formula & symmetry & system & method & volume per atom [A^3/atom] \\
\hline
rhombohedral Ti$_{3}$VC$_{2}$N$_{2}$ & No. 160 & -1.5% biaxial strain in the (0001) plane & DFT-r2SCAN & 9.4 \\
orthorhombic Ti$_{3}$Mo$_{3}$Al$_{4}$ & No. 38 & - & MACE-MPA-0 (machine-learned potential) & 15.9 \\